Simulation summary

Formula  Space group  Functional  Average atomic basin volume of manganese from Bader analysis [Å3]  Average atomic basin volume of germanium from Bader analysis [Å3]  Average atomic basin volume of chlorine from Bader analysis [Å3]
MnGe2Cl6  C2/m  r2SCAN+U+rVV10  11.4  17.5  27.4